Simulation summary

tetragonal Mn5Fe2Co3 in P4/mmm, tetragonal by OFR2 -> D(E) averaged from about 0.2 eV below to about 0.2 eV above EF 0.695 states/eV per atom, electron spin polarization in an energy window around EF 82.38 %, highest spin moment of any atom 2.814 μ_B
trigonal SnCd2STe2 in P-3m1, trigonal, in the unit cell of SnGe2STe2 by r2SCAN -> D(E) averaged from about 0.2 eV below to about 0.2 eV above EF 0.146 states/eV per atom
tetragonal LaYMgAl in P4mm, tetragonal, in the unit cell of LaYAgAl by SCAN -> D(E) averaged from about 0.2 eV below to about 0.2 eV above EF 0.728 states/eV per atom
Ag3In2Sn3 in R-3m by HSE06 (remark: doubtful: it relaxed to a cell whose proportions differ from the given one's by over 8%) -> D(E) averaged from about 0.2 eV below to about 0.2 eV above EF 0.308 states/eV per atom
rhombohedral Pd2CuSn4 in R-3m, rhombohedral by GAM -> D(E) averaged from about 0.2 eV below to about 0.2 eV above EF 0.406 states/eV per atom
trigonal W2SnS6 in P3m1, trigonal, (0001) biaxial strain, ε = -1% by rev-vdW-DF2 -> D(E) averaged from about 0.2 eV below to about 0.2 eV above EF 0.120 states/eV per atom, E_strained − E_unstrained 3.257 meV/atom, half-trace of the in-plane stress tensor (compression negative) -2.416 GPa
Y2AsBi in P4/mmm, on the lattice of Y2AsSb by PBEsol -> D(E) averaged from about 0.2 eV below to about 0.2 eV above EF 0.119 states/eV per atom
monoclinic GaAl3N2As2 in Cm, monoclinic by PBEsol -> D(E) averaged from about 0.2 eV below to about 0.2 eV above EF 0.046 states/eV per atom
tetragonal RhPdBi in P4/nmm, tetragonal by HSE06 -> D(E) averaged from about 0.2 eV below to about 0.2 eV above EF 0.162 states/eV per atom
monoclinic Ni3S in C2/m, monoclinic, at a pressure of 15 GPa by TPSS -> D(E) averaged from about 0.2 eV below to about 0.2 eV above EF 0.863 states/eV per atom
GeWS2Se2 in P-3m1 by r2SCAN+rVV10 -> D(E) averaged from about 0.2 eV below to about 0.2 eV above EF 0.209 states/eV per atom
In5NAs4 in I4/mmm by LDA -> D(E) averaged from about 0.2 eV below to about 0.2 eV above EF 0.461 states/eV per atom
orthorhombic NiCu2 in Cmmm, orthorhombic, in the unit cell of NiAu2 by AM05 -> D(E) averaged from about 0.2 eV below to about 0.2 eV above EF 1.234 states/eV per atom
tetragonal V2CoNiSi2 in P-4m2, tetragonal by PBEsol -> D(E) averaged from about 0.2 eV below to about 0.2 eV above EF 1.077 states/eV per atom, highest spin moment of any atom 0.149 μ_B
tetragonal LuNb2Al4 in I4/mmm, tetragonal, biaxially strained by +3% in the (001) plane, cell otherwise fixed by r2SCAN -> D(E) averaged from about 0.2 eV below to about 0.2 eV above EF 0.467 states/eV per atom, E_strained − E_unstrained 29.37 meV/atom, half-trace of the in-plane stress tensor (compression negative) 7.998 GPa
PdNiSn in P4/nmm by LDA -> D(E) averaged from about 0.2 eV below to about 0.2 eV above EF 0.248 states/eV per atom
cubic Ca6Sc2O in Fm-3m, cubic by HSE06 -> D(E) averaged from about 0.2 eV below to about 0.2 eV above EF 0.860 states/eV per atom
hexagonal BaAu2Ge in P63/mmc, hexagonal, in the unit cell of BaNi2Ge by LDA -> D(E) averaged from about 0.2 eV below to about 0.2 eV above EF 0.413 states/eV per atom
Mg2SnHg2Se5 in R3m by r2SCAN -> D(E) averaged from about 0.2 eV below to about 0.2 eV above EF 0.152 states/eV per atom
cubic SrTlO3 in Pm-3m, cubic by SCAN -> D(E) averaged from about 0.2 eV below to about 0.2 eV above EF 0.198 states/eV per atom
cubic Ru7Al in Fm-3m, cubic, +2.25% shear deformation between [110] and [001] by PBEsol (remark: doubtful) -> D(E) averaged from about 0.2 eV below to about 0.2 eV above EF 1.133 states/eV per atom, E_strained − E_unstrained 3.933 meV/atom
orthorhombic NbWPtCu in Pmm2, orthorhombic, at a pressure of 4 GPa by r2SCAN+D3(BJ)-ATM -> D(E) averaged from about 0.2 eV below to about 0.2 eV above EF 0.633 states/eV per atom, average electron speed at the Fermi level 4.184 10⁵ m/s
KReF6 in Fm-3m by HLE17 (remark: doubtful: the average over energy may be far from the value at the Fermi level itself, and can even change the other way) -> D(E) averaged from about 0.2 eV below to about 0.2 eV above EF 1.039 states/eV per atom
PtTa2Te6 in C2/m by rev-vdW-DF2 -> D(E) averaged from about 0.2 eV below to about 0.2 eV above EF 0.432 states/eV per atom